Computed values

formula, case, method, remark, result
reaction Ir(hfac)(CO)2* → Ir(hfac)(CO)* + CO* on Ir(211), hfac: hexafluoroacetylacetonate, harmonic transition-state theory on r²SCAN+rVV10//rev-vdW-DF2, the same calculation in rev-vdW-DF2 missed its lab check on barriers, "log10 of the rate constant of the forward reaction in s⁻¹ at 200 °C 12.8; log10 of the rate constant of the forward reaction in s⁻¹ at 300 °C 12.8; log10 of the rate constant of the forward reaction in s⁻¹ at 400 °C 12.8; log10 of the reverse rate coefficient in s⁻¹ per surface site at 300 °C, for unit coverages of the reacting species 5.1; log10 of the reactive sticking probability at 300 °C 0.0"
OBO* → BO* + O* on Mo(110), -, harmonic transition-state theory on r²SCAN+rVV10//rev-vdW-DF2, the same calculation in rev-vdW-DF2 missed its lab check on barriers, "log10 of the rate constant of the forward reaction in s⁻¹ at 200 °C 7.2; log10 of the rate constant of the forward reaction in s⁻¹ at 300 °C 8.2; log10 of the rate constant of the forward reaction in s⁻¹ at 400 °C 8.9; log10 of the reverse rate coefficient in s⁻¹ per surface site at 300 °C, for unit coverages of the reacting species 2.6"
*CH₃C(O)CCHC(CCH)CH(CH)CH₂ + *O → *CH₃C(O)CCHC(CCH)CH(C)CH₂ + *OH on Ru(101̄5), -, harmonic transition-state theory on rev-vdW-DF2, this method missed its lab check on barriers, "base-10 logarithm of the per-site forward rate constant in s⁻¹ at 200 °C and unit coverages -1.4; base-10 logarithm of the per-site forward rate constant in s⁻¹ at 300 °C and unit coverages 1.2; base-10 logarithm of the per-site forward rate constant in s⁻¹ at 400 °C and unit coverages 3.0; log10 of the reverse rate coefficient in s⁻¹ per surface site at 300 °C, for unit coverages of the reacting species 2.7"
surface decomposition of Si₂H₆* to SiH₃SiH₂* + H* on the Si termination of NbSi₂(101̄2), -, harmonic transition-state theory on r²SCAN+rVV10//rev-vdW-DF2, the same calculation in rev-vdW-DF2 missed its lab check on barriers; it probably has a faster way to split, "log10 of the rate constant of the forward reaction in s⁻¹ at 200 °C 13.0; log10 of the rate constant of the forward reaction in s⁻¹ at 300 °C 13.1; log10 of the rate constant of the forward reaction in s⁻¹ at 400 °C 13.1; log10 of the reverse rate coefficient in s⁻¹ per surface site at 300 °C, for unit coverages of the reacting species 3.5; log10 of the reactive sticking probability at 300 °C 0.0"